DFT results

crystal; symmetry; system; theory; remark; result
Al/GaS monolayer with one upper-face S monovacancy (one Al atom, no substrate); -; -; RPBE on r2SCAN+rVV10 geometries; the same calculation in r2SCAN+rVV10 missed its lab check; "energy relative to the free atom (at the transition state for passing through) 0.13 eV; energy relative to an adatom on the pristine sheet (at the transition state for passing through) 0.72 eV"
HfSiO4; I41/amd; Si on Hf's site next to interstitial H, charge -1, C1 symmetry, local vibrational mode: the 2nd highest of 4, a bend or wag of H across its bond to Si, in a phonon gap; r²SCAN; its lab check passed, but had no case like this; "isotope shift of the harmonic wavenumber (³⁰Si in place of ²⁸Si at the defect's Si) -0.6 cm-1; isotope shift of the harmonic wavenumber (¹⁸O in place of ¹⁶O at an O 1.67 Å from the defect's Si) -6.0 cm-1"
CH3-terminated α-cristobalite SiO2(101) (4.9 Si-CH3/nm²); -; "O atom (in O3; bonded to 2 O) of reacted O3 (turned into CH3O3 (with CH3 from the slab, on Si)), adsorbate coverage of 0.61 per nm²"; r2SCAN ΔSCF on r2SCAN+rVV10 geometries; "its lab check passed, but had no case like this; other products may be lower; less sure, as electrons probably drifted into a level that the hole pulls down"; "core-level O 1s binding energy (from the vacuum level of the adsorbate-free surface, calibrated to one measured line) 540.01 eV; core-level O 1s binding-energy shift (relative to the substrate's own line) 3.19 eV; final-state (screening) part of the O 1s shift (relative to the substrate's own line) -0.45 eV"
NiAl; Pm-3m; free-standing 0.61 nm thick (110) film, 3 atomic layers, 300 K, current along [1-10]; r²SCAN; not checked against measurements; "ballistic conductance per width 6.67 G₀/nm; ballistic conductance per cross-sectional area 0.852 ×10¹⁵ S/m²; ratio to the bulk's ballistic conductance per area 0.828; ratio to the bulk's conductivity (at the same constant relaxation time) 0.798"